AgBiF5 in C2/c, Cu-for-Ag substitution (Cu_Ag), 1/4 substitution by GGA-PBEsol -> a-axis lattice constant 9.151 angstrom, lattice parameter b 7.560 angstrom, c lattice constant 7.488 angstrom, average distance from the dopant site to its 4 nearest neighbors 1.874 angstrom, relative variation of the volume per atom -2.586 %
CrCoPt2 in P4/mmm by HISS -> theoretical VBM–CBM gap 0.00 eV
YB2C in Pbam, (100) facet, 6.7 Å thick by MS-B86bl (remark: doubtful: it includes the strain energy of another functional's geometry) -> γ_surf 2.36 J/m^2
SrPtIn in Pnma, (010) facet, 9.1 Å thick by MACE-MPA-0 (machine-learned potential) -> γ_surf 0.71 J/m^2
FrPbSb in C2/m, (010) facet, 9.2 Å thick by SG4 -> work function φ 2.85 eV
ordered Sn0.2Ge0.6Si0.2 in P1, neutral Sn antisite on the Ge site (Sn_Ge) (next to 1 Si and 3 Sn), 30-atom supercell, referenced to the pure elements by r²SCAN -> energy of formation 0.60 eV
zinc-blende ZnSe in F-43m, Ni-for-Zn substitution (Ni_Zn), with 25% nickel by r²SCAN -> net magnetic moment of the simulation cell (spin only) 2 Bohr magnetons, largest local spin magnetic moment μ_spin 1.310 Bohr magnetons
Au2Cu13 in P-1, Li-for-Au substitution (Li_Au), 1/4 substitution by r²SCAN -> electronic density of states near the Fermi level (within about 0.4 eV) 0.284 states/eV per atom